Simulation summary

When ScPtZn2 (Pmmn) is calculated with r²SCAN, the volume is 15.6 Å³/atom.

We ran r²SCAN on La₂NiSn₆ (Amm2, #38) and found that its volume is 26.7 Å³/atom.

We ran r²SCAN on Cu2ZnGe2 (P3m1) and found that its volume is 16.5 Å³/atom.

We ran r2SCAN+rVV10 on Ti₂PN (Pnma, #62) and found that its volume is 12.7 Å³/atom.

We ran r2SCAN+rVV10 on LiZn₂ScS₄ (P3m1, #156) and found that its volume is 19.6 Å³/atom.

When BaIr₂O₅ (Imma, #74) is calculated with r2SCANh, the volume is 13.4 Å³/atom.

We ran r²SCAN on HoNiPb₅ (C2/m, #12) and found that its volume is 26.8 Å³/atom.

We ran r²SCAN on FeNi₂Al₃ (P3̄m1, #164) and found that its volume is 11.8 Å³/atom.